Computed values

According to RPBE//rev-vdW-DF2, CHOH adsorbed on Ru(0001) precovered with 4.9 C2H5 per nm² (1.02 nm² cell) (remark: the same calculation in rev-vdW-DF2 missed its lab check on clean surfaces; the layer rearranges into a higher form than its reference, and a lower one may exist; an adsorbed state may be short-lived; the layer has a lower arrangement that the search missed; the search may have missed a lower arrangement of the layer) has a formation energy w.r.t. CH₄(g) + H₂O(g) + H₂(g) of 2.68 eV and an adsorption energy difference from the bare surface (positive if weaker) of 0.70 eV.